Computed values

hybrid DFT (HSE06) run on In2Al3P4Sb in Cm finished: calculated VBM–CBM gap = 1.77 eV
DFT (r2SCAN) run on Fe₂CoSi in Fm3̄m (remark: doubtful) finished: average volume per atom = 11.2 A^3/atom
LAK run on GaNi₆Mn in P4/mmm, -2.4% axial strain in the [001] direction finished: net magnetization = 0.87 μ_B/atom
SevenNet-0 (machine-learned potential) run on CoFe₂B₂ in P4/mbm (remark: doubtful: it relaxed to a cell whose proportions differ from the given one's by over 8%) finished: formation enthalpy = -0.34 eV atom⁻¹